According to r2SCAN meta-GGA, the (100) surface of Ni2Cu5 (space group C2/m) (12.4 Å film) has a work function of 4.56 eV.